Formula & Space group & System & Theory & E_vac − EF [eV] \\
\hline
MnCo3Ga4(110) & P4/mmm & 3.9 Å thick & DFT (r2SCAN) & 4.54 \\
Ta3VW2(110) & P4/mmm & 9.0 Å thick & DFT (r2SCAN) & 4.88 \\